Calculated properties

LAK on r2SCAN geometries predicts that an O atom (bonded to 4 Ga; to 3 Ga without the defect; 2.87 Å from the defect) at an O vacancy (charge +2; the missing O was bonded to 3 Ga; nearest metals Ga at 2.4 Å, Ga at 2.5 Å, Ga at 2.6 Å, Ga at 3.5 Å and Ga at 3.5 Å) in Ga$_{2}$O$_{3}$ with an amorphous structure (remark: such values missed their lab check; a learned potential made the glass; includes a lasting rearrangement of the glass) has a quadrupole coupling C_Q of ¹⁷O of 2.67 MHz.
LAK on r2SCAN geometries gives an O atom (bonded to 2 Ga and 2 Zn at 1.82 to 2.32 Å) in amorphous In-Ga-Zn oxide (In:Ga:Zn = 1:2:1) (defect-free, quenched sample 2) (remark: such values missed their lab check; a learned potential made the glass; the sign means little, as η is near 1) a quadrupole coupling C_Q of ¹⁷O of 3.27 MHz.